Simulation summary

Calculations on Rb$_{2}$HfTeO$_{6}$ [Fm$\bar{3}$m] with r²SCAN yield an electron density of states mass of 0.90 m_e, an effective density of conduction states at 300 K of 2.2e+19 per cm³, a distance to the next conduction band of 2.58 eV, a hole mass of 2.1 m_e, a hole density of states mass of 7.8 m_e and an effective density of valence states at 300 K of 5.5e+20 per cm³.
With r2SCAN+U, we obtain for Cs$_{2}$Cu$_{3}$CoF$_{10}$ [P$\bar{1}$] an electron density of states mass of 5.1 m_e, an effective density of conduction states at 300 K of 2.9e+20 per cm³, a distance to the next conduction band of its spin of 0.16 eV, a distance to the conduction bottom of the other spin of 2.56 eV, a hole mass of 7.1 m_e and a hole density of states mass of 6.2 m_e.
With r2SCAN+rVV10, we obtain for C$_{8}$H$_{10}$N$_{8}$O$_{4}$Zn$_{2}$ [C2/c] an electron density of states mass of 5.1 m_e, an effective density of conduction states at 300 K of 2.9e+20 per cm³, a distance to the next conduction band of 0.00 eV, a hole mass of 20 m_e, a hole density of states mass of 14 m_e and an effective density of valence states at 300 K of 1.3e+21 per cm³.
Calculations on Rb3MgCd2Cl9 [P-3m1] with r2SCAN+rVV10 yield an electron density of states mass of 0.33 m_e, an effective density of conduction states at 300 K of 4.7e+18 per cm³, a distance to the next conduction band of 2.60 eV, a hole mass of 2.8 m_e, a hole density of states mass of 10 m_e and an effective density of valence states at 300 K of 8e+20 per cm³.
With r2SCAN+U, we obtain for FeVF$_{6}$ [R$\bar{3}$] an electron density of states mass of 2.0 m_e, an effective density of conduction states at 300 K of 7.2e+19 per cm³, a distance to the next conduction band of its spin of 0.24 eV, a distance to the conduction bottom of the other spin of 1.89 eV, a hole mass of 7.7 m_e and a hole density of states mass of 15 m_e.
Calculations on AgPS [Pnma] with r²SCAN yield an electron density of states mass of 2.5 m_e, an effective density of conduction states at 300 K of 9.8e+19 per cm³, a distance to the next conduction band of 0.00 eV, a hole mass of 0.40 m_e, a hole density of states mass of 0.58 m_e and an effective density of valence states at 300 K of 1.1e+19 per cm³.
With r2SCAN+rVV10, we obtain for Fr4AuBr3 [Cmmm] an electron density of states mass of 1.1 m_e, an effective density of conduction states at 300 K of 2.7e+19 per cm³, a distance to the next conduction band of 0.53 eV, a hole mass of 3.0 m_e, a hole density of states mass of 3.8 m_e and an effective density of valence states at 300 K of 1.9e+20 per cm³.
Calculations on C$_{9}$H$_{11}$NO$_{3}$S [P$\bar{1}$] with r2SCAN+rVV10 yield an electron density of states mass of 6.7 m_e, an effective density of conduction states at 300 K of 4.4e+20 per cm³, a distance to the next conduction band of 0.03 eV, a hole mass of 9.6 m_e, a hole density of states mass of 8.5 m_e and an effective density of valence states at 300 K of 6.2e+20 per cm³.
Calculations on NaTlThCl$_{6}$ [P$\bar{3}$1c] with r2SCAN+rVV10 yield an electron density of states mass of 26 m_e, an effective density of conduction states at 300 K of 3.3e+21 per cm³, a distance to the next conduction band of 0.00 eV, a hole mass of 1.0 m_e, a hole density of states mass of 0.96 m_e and an effective density of valence states at 300 K of 2.4e+19 per cm³.
With r2SCAN+U, we obtain for LiMoO$_{2}$ [C2/m] an electron density of states mass of 8.9 m_e, an effective density of conduction states at 300 K of 6.7e+20 per cm³, a distance to the next conduction band of its spin of 0.03 eV, a hole mass of 5.3 m_e, a hole density of states mass of 9.7 m_e and an effective density of valence states at 300 K of 7.6e+20 per cm³.
Calculations on C$_{10}$H$_{21}$Cl$_{2}$N$_{3}$OPt [P$\bar{1}$] with r2SCAN+rVV10 yield an electron density of states mass of 6.1 m_e, an effective density of conduction states at 300 K of 3.8e+20 per cm³, a distance to the next conduction band of 0.01 eV, a hole mass of 33 m_e, a hole density of states mass of 14 m_e and an effective density of valence states at 300 K of 1.3e+21 per cm³.
Calculations on β-NaGaO$_{2}$ with r²SCAN yield an electron density of states mass of 0.37 m_e, an effective density of conduction states at 300 K of 5.7e+18 per cm³, a distance to the next conduction band of 3.38 eV, a hole mass of 3.5 m_e, a hole density of states mass of 4.5 m_e and an effective density of valence states at 300 K of 2.4e+20 per cm³.
Calculations on Sr$_{4}$CrMoO$_{8}$ [C2/m] with r2SCAN+U yield an electron density of states mass of 7.0 m_e, an effective density of conduction states at 300 K of 4.6e+20 per cm³, a distance to the next conduction band of its spin of 0.01 eV, a hole mass of 6.5 m_e, a hole density of states mass of 6.3 m_e and an effective density of valence states at 300 K of 4e+20 per cm³.
Calculations on MnSb$_{4}$O$_{12}$ [P1] with r2SCAN+U yield an electron density of states mass of 6.5 m_e, an effective density of conduction states at 300 K of 4.1e+20 per cm³, a distance to the next conduction band of its spin of 0.07 eV, a hole mass of 7.8 m_e, a hole density of states mass of 9.2 m_e and an effective density of valence states at 300 K of 7e+20 per cm³.
With r2SCAN+U, we obtain for Ni$_{2}$InSbO$_{6}$ [R3] an electron density of states mass of 0.29 m_e, an effective density of conduction states at 300 K of 4e+18 per cm³, a distance to the next conduction band of its spin of 2.14 eV, a distance to the conduction bottom of the other spin of 0.00 eV, a hole mass of 7.8 m_e and a hole density of states mass of 14 m_e.
Calculations on Mg$_{2}$Ga$_{3}$CrS$_{8}$ [R$\bar{3}$m] with r²SCAN yield an electron density of states mass of 0.65 m_e, an effective density of conduction states at 300 K of 1.3e+19 per cm³, a distance to the next conduction band of its spin of 0.00 eV, a hole mass of 1.5 m_e, a hole density of states mass of 7.4 m_e and an effective density of valence states at 300 K of 5.1e+20 per cm³.
Calculations on Tl$_{2}$In$_{2}$TeSe$_{3}$ [Fmm2] with r2SCAN+rVV10 yield an electron density of states mass of 0.47 m_e, an effective density of conduction states at 300 K of 8.2e+18 per cm³, a distance to the next conduction band of 1.14 eV, a hole mass of 0.45 m_e, a hole density of states mass of 0.60 m_e and an effective density of valence states at 300 K of 1.2e+19 per cm³.
With r²SCAN, we obtain for BiCuHfS$_{4}$ [Imma] an electron density of states mass of 0.41 m_e, an effective density of conduction states at 300 K of 6.6e+18 per cm³, a distance to the next conduction band of 0.77 eV, a hole mass of 0.75 m_e, a hole density of states mass of 1.0 m_e and an effective density of valence states at 300 K of 2.7e+19 per cm³.
With r²SCAN, we obtain for BaRu(AsO4)2 [P-3] an electron density of states mass of 5.2 m_e, an effective density of conduction states at 300 K of 3e+20 per cm³, a distance to the next conduction band of its spin of 0.32 eV, a distance to the conduction bottom of the other spin of 1.99 eV, a hole mass of 8.1 m_e and a hole density of states mass of 7.7 m_e.
With r2SCAN+rVV10, we obtain for Fr$_{2}$PuO$_{2}$Cl$_{4}$ [C2/m] an electron density of states mass of 10 m_e, an effective density of conduction states at 300 K of 8.2e+20 per cm³, a distance to the next conduction band of its spin of 0.15 eV, a distance to the conduction bottom of the other spin of 0.32 eV, a hole mass of 4.1 m_e and a hole density of states mass of 2.8 m_e.
Calculations on Np$_{2}$O$_{2}$IBr [P4mm] with r2SCAN+rVV10 yield an electron density of states mass of 1.0 m_e, an effective density of conduction states at 300 K of 2.6e+19 per cm³, a distance to the next conduction band of its spin of 0.23 eV, a distance to the conduction bottom of the other spin of 0.37 eV, a hole mass of 5.5 m_e and a hole density of states mass of 5.0 m_e.
Calculations on Na$_{6}$BaO$_{4}$ [P4$_{2}$/nmc] with r²SCAN yield an electron density of states mass of 0.42 m_e, an effective density of conduction states at 300 K of 6.8e+18 per cm³, a distance to the next conduction band of 2.00 eV, a hole mass of 4.7 m_e, a hole density of states mass of 8.0 m_e and an effective density of valence states at 300 K of 5.6e+20 per cm³.
With r²SCAN, we obtain for tetragonal NaPu(SO4)2 [I-4] an electron density of states mass of 14 m_e, an effective density of conduction states at 300 K of 1.3e+21 per cm³, a distance to the next conduction band of its spin of 0.02 eV, a distance to the conduction bottom of the other spin of 1.63 eV, a hole mass of 43 m_e and a hole density of states mass of 13 m_e.
Calculations on mullite-type YMn2O5 with r2SCAN+U yield an electron density of states mass of 4.9 m_e, an effective density of conduction states at 300 K of 2.8e+20 per cm³, a distance to the next conduction band of its spin of 0.00 eV, a hole mass of 6.4 m_e, a hole density of states mass of 6.8 m_e and an effective density of valence states at 300 K of 4.4e+20 per cm³.
Calculations on CaMg$_{2}$P$_{2}$ [P$\bar{3}$m1] with r²SCAN yield an electron density of states mass of 1.6 m_e, an effective density of conduction states at 300 K of 5.1e+19 per cm³, a distance to the next conduction band of 1.30 eV, a hole mass of 0.52 m_e, a hole density of states mass of 0.65 m_e and an effective density of valence states at 300 K of 1.3e+19 per cm³.
With r2SCAN+rVV10, we obtain for ordered Mg$_{0.5}$Zn$_{0.5}$Te [Pmn2$_{1}$] an electron density of states mass of 0.27 m_e, an effective density of conduction states at 300 K of 3.5e+18 per cm³, a distance to the next conduction band of 0.00 eV, a hole mass of 0.91 m_e, a hole density of states mass of 1.1 m_e and an effective density of valence states at 300 K of 3e+19 per cm³.
With r²SCAN, we obtain for Pb5Ge3O11 [P-6] an electron density of states mass of 7.4 m_e, an effective density of conduction states at 300 K of 5.1e+20 per cm³, a distance to the next conduction band of 0.20 eV, a hole mass of 14 m_e, a hole density of states mass of 5.7 m_e and an effective density of valence states at 300 K of 3.5e+20 per cm³.
Calculations on Ca$_{3}$CuRhO$_{6}$ [C2/c] with r²SCAN yield an electron density of states mass of 6.6 m_e, an effective density of conduction states at 300 K of 4.2e+20 per cm³, a distance to the next conduction band of its spin of 0.00 eV, a distance to the conduction bottom of the other spin of 0.74 eV, a hole mass of 4.8 m_e and a hole density of states mass of 4.0 m_e.
With r2SCAN+rVV10, we obtain for C$_{13}$SbN$_{2}$H$_{11}$Br$_{2}$ [Cm] an electron density of states mass of 6.2 m_e, an effective density of conduction states at 300 K of 3.9e+20 per cm³, a distance to the next conduction band of 0.17 eV, a hole mass of 7.3 m_e, a hole density of states mass of 6.3 m_e and an effective density of valence states at 300 K of 4e+20 per cm³.
With r²SCAN, we obtain for Na$_{4}$BiIn$_{3}$O$_{8}$ [R$\bar{3}$m] an electron density of states mass of 0.54 m_e, an effective density of conduction states at 300 K of 9.8e+18 per cm³, a distance to the next conduction band of 1.16 eV, a hole mass of 2.6 m_e, a hole density of states mass of 9.3 m_e and an effective density of valence states at 300 K of 7.2e+20 per cm³.
Calculations on Na$_{2}$LiTlBr$_{4}$ [Cmcm] with r2SCAN+rVV10 yield an electron density of states mass of 2.1 m_e, an effective density of conduction states at 300 K of 7.4e+19 per cm³, a distance to the next conduction band of 0.00 eV, a hole mass of 3.1 m_e, a hole density of states mass of 5.8 m_e and an effective density of valence states at 300 K of 3.5e+20 per cm³.
Calculations on Sr$_{3}$Ge$_{2}$B$_{6}$O$_{16}$ [P$\bar{1}$] with r²SCAN yield an electron density of states mass of 0.62 m_e, an effective density of conduction states at 300 K of 1.2e+19 per cm³, a distance to the next conduction band of 1.05 eV, a hole mass of 9.6 m_e, a hole density of states mass of 11 m_e and an effective density of valence states at 300 K of 9.1e+20 per cm³.